DFT results

compound	symmetry	system	functional	result
MgSc4PdCu2	R-3m	-	LDA	mean density of states in a window of roughly ±0.2 eV centred on EF 0.816 states/eV per atom
Pd7Cu5	C2/m	(100) surface, 3.6 Å film	PBEsol	work function 4.8 eV